First-principles data

At the r²SCAN+rVV10 level, one Li atom on free-standing monolayer 1H-MoS2 with O in place of both S atoms of one column (at the transition state for passing through) (remark: the spin state depends on the k-mesh) shows a Hirshfeld moment of Li of 0.07 μB and a net spin moment of 3 μB.